Computed values

ZrW2O8 (Pmn2_1, #31), substitutional Se on the O site (site 4 of 6), 1 in every 32 substituted by DFT-HSE06 => lattice parameter a 5.928 angstrom, lattice constant b 7.337 angstrom, c 9.182 angstrom, mean dopant–nearest-neighbour distance 2.271 angstrom, relative variation of the volume per atom 0.386 %
Ti3Ta2NbRu6 (P4mm), neutral Ta vacancy (next to 8 Ru, 4 Ta and 2 Ti), 24-atom cell by DFT-HSE06 => near-Fermi-level density of states (DOS, window half-width ≈ 0.4 eV) 0.236 states/eV per atom